DFT results

| Formula | Symmetry | Functional | E − E(P-3m1) [meV/atom] |
|---|---|---|---|
| monoclinic Na2NiO2 | P21/m | SevenNet-l3i5 (machine-learned potential) | -102.7 |